We ran optB88-vdW//r2SCAN+rVV10 on tetrakis(ethylmethylamido)hafnium adsorbed on a full inhibitor layer of acetic acid (bound by AcOH + OH* → C2H3O2* + H2O; 3.4 per nm²), less one molecule per cell, on amorphous SiO2 with 4.1 OH per nm² (1.45 nm² cell) (remark: not checked against measurements; one patch of a glass that a learned potential made; the slab has a lower form) and found that its E_ads of the molecule (negative = bound) is -1.22 eV.
We ran rev-vdW-DF2//r2SCAN+rVV10 on tetrakis(dimethylamido)hafnium adsorbed on a full inhibitor layer of butanethiol (bound by BuSH → C4H9S* + ½ H2; 6.1 per nm²) on bare Cu(111) (1.48 nm² cell) (remark: not checked against measurements) and found that its E_ads of the molecule (negative = bound) is -0.45 eV.
When bis(cyclopentadienyl)ruthenium adsorbed on a full inhibitor layer of 3-hexyne (bound by hexyne → C6H9* + ½ H2; 3.2 per nm²) on bare Ru(0001) surface (1.57 nm² surface unit cell) is calculated with r2SCAN+rVV10 (remark: not checked against measurements), the E_ads of the molecule (negative = bound) is -0.68 eV.
When Mo(CO)6 adsorbed on a full inhibitor layer of acetic acid (bound by AcOH + NH2* → C2H3O2* + NH3; 4.3 per nm²), less one molecule per cell, on amorphous Si3N4 with surface densities of 4.3 NH2 and 4.3 NH per nm² (1.16 nm² surface unit cell) is calculated with r2SCAN+rVV10 (remark: not checked against measurements; one patch of a glass that a learned potential made; the slab has a lower form), the E_ads of the molecule (negative = bound) is -0.63 eV.
We ran r2SCAN+rVV10 on bis(ethylcyclopentadienyl)ruthenium adsorbed on a full inhibitor layer of CF3COOH (bound by CF3COOH → C2O2F3* + ½ H2; 5.6 per nm²) on bare (100) face of TiN (1.78 nm² surface unit cell) (remark: not checked against measurements) and found that its E_ads of the molecule (negative = bound) is -0.74 eV.
When trimethylaluminium adsorbed on a full inhibitor layer of aniline (bound by aniline + OH* → C6H6N* + H2O; 4.5 per nm²) on amorphous Al2O3 with 7.2 OH/nm² (1.11 nm² surface unit cell) is calculated with r2SCAN+rVV10 (remark: not checked against measurements; one patch of a glass that a learned potential made; the slab has a lower form), the E_ads of the molecule (negative = bound) is -0.50 eV.
When bis(cyclopentadienyl)ruthenium adsorbed on Cu2O(100) slab with 5.6 bridge-bonded OH per nm² (native Cu oxide model) (1.43 nm² surface unit cell) is calculated with optB88-vdW//r2SCAN+rVV10 (remark: not checked against measurements), the E_ads of the molecule (negative = bound) is -0.86 eV.
We ran HSE06-D3(BJ)//r2SCAN+rVV10 on tricarbonyl(trimethylenemethane)ruthenium adsorbed on a full inhibitor layer of 3-hexyne (bound by hexyne + H* → C6H11*; 2.7 per nm²) on amorphous TiO2 with 4.1 OH per nm² (1.46 nm² cell) (remark: not checked against measurements; one patch of a glass that a learned potential made) and found that its E_ads of the molecule (negative = bound) is -0.51 eV.
We ran r2SCAN+rVV10 on pyridine adsorbed on H-capped silicon (100)-(2×1) surface, one H on each atom of the dimers (1.18 nm² surface unit cell) (remark: not checked against measurements) and found that its E_ads of the molecule (negative = bound) is -0.30 eV.
We ran HSE06-D3(BJ)//r2SCAN+rVV10 on bis(ethylcyclopentadienyl)ruthenium adsorbed on a full inhibitor layer of butylphosphonic acid (bound by BuPO3H2 + OH* → PC4H10O3* + H2O; 1.4 per nm²) on native oxide of tungsten, modeled as amorphous WO3 with 4.1 OH per nm² (1.46 nm² surface unit cell) (remark: not checked against measurements; its electronic state is in doubt; one patch of a glass that a learned potential made) and found that its E_ads of the molecule (negative = bound) is -1.04 eV.
We ran rev-vdW-DF2//r2SCAN+rVV10 on MoO2Cl2 adsorbed on a full inhibitor layer of 1,3-dimethylimidazol-2-ylidene (bound by IMe → C5H7N2* + ½ H2; 2.6 per nm²), less one molecule per cell, on bare Mo(110) surface (1.54 nm² surface unit cell) (remark: not checked against measurements; its electronic state is in doubt) and found that its E_ads of the molecule (negative = bound) is -4.76 eV.
We ran rev-vdW-DF2//r2SCAN+rVV10 on (cyclopentadienyl)tris(dimethylamido)hafnium adsorbed on a full inhibitor layer of butanethiol (bound by BuSH + OH* → C4H9S* + H2O; 3.3 per nm²), less one molecule per cell, on amorphous HfO2 with 6.7 OH per nm² (1.19 nm² cell) (remark: not checked against measurements; one patch of a glass that a learned potential made) and found that its E_ads of the molecule (negative = bound) is -0.75 eV.
We ran HSE06-D3(BJ)//r2SCAN+rVV10 on methylsilane adsorbed on bare Ge(100), with buckled dimers (p(2×2)) (1.28 nm² cell) (remark: not checked against measurements) and found that its E_ads of the molecule (negative = bound) is -0.64 eV.
We ran r2SCAN+rVV10 on HfI4 adsorbed on a full inhibitor layer of butanal (bound by butanal → C4H7O* + ½ H2; 4.0 per nm²), less one molecule per cell, on bare W(110) (1.48 nm² cell) (remark: not checked against measurements) and found that its E_ads of the molecule (negative = bound) is -1.94 eV.
When MoOCl4 adsorbed on hydroxylated m-ZrO2(-111) surface (4.5 bridging OH/nm²) (1.33 nm² surface unit cell) is calculated with ωB97M-V//r2SCAN+rVV10 (remark: not checked against measurements; includes a rearrangement of the surface), the E_ads of the molecule (negative = bound) is -2.67 eV.
We ran rev-vdW-DF2//r2SCAN+rVV10 on tricarbonyl(trimethylenemethane)ruthenium adsorbed on a full inhibitor layer of (dimethylamino)trimethylsilane (bound by SiMe3(NMe2) + H* → SiC3H9* + C2H7N; 2.5 per nm²) on amorphous Si2N2O with 1.7 NH2, 3.4 OH and 3.4 NH per nm² (1.18 nm² cell) (remark: not checked against measurements; one patch of a glass that a learned potential made; the slab has a lower form) and found that its E_ads of the molecule (negative = bound) is -0.36 eV.